Relaxed structures from a DFT study of a free-standing (-111) film of 6 cation layers cut from monoclinic (P21/c) ZrO2; bare, doped with 2 Y for Zr and 1 O vacancy per 44 Å² cell

They can include metastable forms, forms that only their symmetry keeps from distorting, and reference structures, such as a clean host or a free molecule. Many lattices were held, and may come from another functional. Learned potentials proposed many of the starting structures, and made any amorphous part.

A film (47 O, 2 Y and 22 Zr atoms), relaxed in r2SCAN+rVV10:
71
Lattice="6.7597 0 0 3.2553 6.5656 0 0 0 31.9" pbc="T T F"
O 8.578 4.402 7
O 5.583 3.559 7.442
O 0.313 0.221 7.534
Zr 3.578 4.535 7.892
O 3.418 2.428 8.015
O 4.019 0.022 8.065
Zr 5.424 1.61 8.163
Zr 2.096 0.899 8.442
Zr 7.197 4.527 8.42
O 7.393 2.354 8.971
O 5.196 5.48 9.15
O 2.361 4.744 9.48
O 5.189 1.807 10.145
O 2.385 1.142 10.531
O 6.947 4.298 10.732
Zr 7.149 2.092 11.078
O 0.214 0.053 11.328
Zr 5.424 5.656 11.313
O 4.079 4.104 11.511
Zr 8.899 5.033 11.497
Zr 3.892 2.09 11.768
O 7.392 6.442 12.119
O 1.917 2.998 12.274
O 5.816 2.346 12.628
O 5.234 5.905 13.371
O 9.137 5.225 13.733
O 3.674 1.829 13.898
Zr 7.154 6.164 14.26
Zr 2.159 3.218 14.513
O 7.563 1.639 14.585
O 6.981 4.152 14.615
Zr 5.647 2.551 14.679
Zr 3.909 6.193 14.925
O 4.138 3.965 15.303
O 5.422 0.541 15.466
O 5.83 6.558 15.814
O 2.016 3.252 16.542
O 5.844 2.694 16.908
O 3.696 5.913 17.066
Zr 3.897 3.665 17.459
Zr 5.701 0.698 17.729
O 7.55 5.733 17.686
Zr 2.387 0.082 17.859
Zr 7.406 3.713 18.069
O 3.838 1.664 18.204
O 0.857 1.55 18.473
O 5.428 4.647 18.593
O 2.535 4.046 18.886
O 5.787 0.319 19.809
O 2.377 0.169 20.042
O 7.13 3.505 20.202
Zr 0.689 1.324 20.655
Y 4.115 1.371 20.95
O 4.247 3.518 20.927
Zr 5.674 4.829 20.937
Y 2.313 4.541 21.002
O 7.379 5.836 21.763
O 2.1 2.225 21.869
O 4.008 5.976 21.934
O 6.125 1.83 22.086
O 5.841 4.384 23.182
O 4.001 1.303 23.296
O 8.878 4.413 23.356
Zr 7.34 5.885 23.77
Zr 2.367 2.416 23.927
Zr 3.971 5.434 23.94
Zr 5.7 2.363 23.954
O 5.907 0.128 24.529
O 2.237 0.076 24.564
O 4.015 3.434 24.776
O 7.416 2.57 24.9

A film (47 O, 2 Y and 22 Zr atoms), relaxed in r2SCAN+rVV10:
71
Lattice="6.7597 0 0 3.2553 6.5656 0 0 0 32" pbc="T T F"
O 8.578 4.453 6.992
O 5.584 3.608 7.434
O 0.313 0.267 7.53
Zr 3.579 4.583 7.885
O 3.418 2.476 8.005
O 4.022 0.07 8.06
Zr 5.425 1.659 8.156
Zr 2.096 0.948 8.434
Zr 7.198 4.574 8.412
O 7.394 2.403 8.96
O 5.198 5.527 9.141
O 9.124 4.779 9.474
O 5.188 1.867 10.136
O 2.385 1.194 10.521
O 6.947 4.343 10.726
Zr 7.151 2.141 11.067
O 0.212 0.099 11.298
Zr 5.425 5.705 11.301
O 4.084 4.154 11.52
Zr 8.901 5.082 11.487
Zr 3.891 2.138 11.761
O 7.395 6.493 12.098
O 1.916 3.046 12.268
O 5.82 2.369 12.623
O 5.231 5.985 13.35
O 9.14 5.285 13.72
O 3.669 1.88 13.89
Zr 7.155 6.219 14.238
Zr 2.157 3.274 14.502
O 6.978 4.202 14.547
O 7.573 1.696 14.613
Zr 5.648 2.611 14.667
Zr 3.905 6.246 14.909
O 4.14 4.016 15.282
O 5.414 0.602 15.453
O 5.836 6.551 15.798
O 1.995 3.388 16.53
O 5.889 2.783 16.896
O 3.681 5.977 17.032
Zr 3.908 3.746 17.435
Zr 5.678 0.782 17.685
O 7.568 5.789 17.727
Zr 2.396 0.14 17.828
O 3.779 1.73 17.916
Zr 7.44 3.77 18.077
O 0.841 1.521 18.463
O 5.442 4.713 18.585
O 2.578 4.174 18.905
O 5.6 0.627 19.835
O 2.52 0.375 20.08
O 7.224 3.392 20.188
Zr 0.67 1.32 20.637
O 4.193 3.241 20.873
Y 5.668 4.797 20.91
Y 2.312 4.332 21.082
Zr 4.123 1.309 21.164
O 7.482 5.814 21.813
O 3.907 5.877 21.927
O 2.083 2.124 21.991
O 6.107 1.804 22.14
O 4.015 1.255 23.314
O 5.85 4.347 23.32
O 8.866 4.33 23.448
Zr 7.354 5.808 23.808
Zr 3.961 5.376 23.945
Zr 2.353 2.321 24.045
Zr 5.709 2.326 24.031
O 2.214 0.079 24.556
O 5.909 0.078 24.565
O 4.007 3.352 24.839
O 7.402 2.519 25.008
